Ta29AsN50 [Cm, monoclinic], (0 1 0) surface plane | r2SCAN | specific surface energy 1.43 J/m²